compound; symmetry; method; result
C₅H₆AgClN₂O₄; No. 2; r2SCAN+rVV10; "average Ag Bader charge 0.65 e; average C Bader charge 0.29 e; average O Bader charge -1.05 e; average N Bader charge -1.27 e; average H Bader charge 0.23 e; average Cl Bader charge 3.27 e"
InLi₂SbBr₆; No. 148; r2SCAN+rVV10; "average Li Bader charge 0.91 e; average In Bader charge 0.78 e; average Sb Bader charge 1.42 e; average Br Bader charge -0.67 e"
HfMg₂Sc; No. 99; r2SCAN; "average Sc Bader charge 1.09 e; average Mg Bader charge 0.25 e; average Hf Bader charge -1.59 e"
Pb₆Ba₂Li; No. 225; r2SCAN; "average Li Bader charge 0.87 e; average Ba Bader charge 1.18 e; average Pb Bader charge -0.54 e"
PdY₂Si₃; No. 191; r2SCAN; "average Y Bader charge 1.72 e; average Pd Bader charge -1.47 e; average Si Bader charge -0.66 e"
Al₂MgB₂₈; No. 1; r2SCAN; "average Mg Bader charge 1.73 e; average Al Bader charge 2.42 e; average B Bader charge -0.23 e"
Ca₂Ba₂P₂S; No. 139; r2SCAN+rVV10; "average Ba Bader charge 1.34 e; average Ca Bader charge 1.43 e; average P Bader charge -2.02 e; average S Bader charge -1.50 e"
SnGa₃Pt₄Y₂; No. 115; r2SCAN; "average Y Bader charge 1.85 e; average Pt Bader charge -1.34 e; average Ga Bader charge 0.40 e; average Sn Bader charge 0.48 e"
C₈H₇Br₃N₂O₃; No. 2; r2SCAN+rVV10; "average C Bader charge 0.55 e; average H Bader charge 0.27 e; average O Bader charge -1.22 e; average N Bader charge -1.31 e; average Br Bader charge -0.01 e"
Ta₄CeO₁₂; No. 139; r2SCAN; "average Ce Bader charge 2.38 e; average Ta Bader charge 3.08 e; average O Bader charge -1.22 e"
SnLiKF₆; No. 163; r2SCAN; "average K Bader charge 0.92 e; average Li Bader charge 0.92 e; average Sn Bader charge 2.82 e; average F Bader charge -0.78 e"
Co₃Fe₂; No. 12; r2SCAN; "average Fe Bader charge 0.16 e; average Co Bader charge -0.11 e"